{"compound": "hexafluorobutadiene adsorbed on hydroxylated monoclinic HfO2(001), with 7.6 bridging OH per nm²", "system": "coverage 0.95 per nm², intact", "method": "r2SCAN+rVV10", "remark": "at best metastable, as a reacted form is lower in r2SCAN+rVV10", "shortest bond from adsorbate C to surface Hf [Å]": 2.43, "shortest bond from adsorbate C to surface O [Å]": 1.36, "shortest hydrogen bond (O-H···F, from the surface's H to the acceptor) [Å]": 1.93, "largest change in C-C bond length on adsorption [Å]": 0.189, "largest change in C-F bond length on adsorption [Å]": 0.078}
{"compound": "tmm adsorbed on Hf/N-terminated HfN(100)", "system": "tmm: trimethylenemethane", "method": "rev-vdW-DF2", "shortest bond from adsorbate C to surface Hf [Å]": 2.41, "longest C-C bond length within the adsorbate [Å]": 1.46}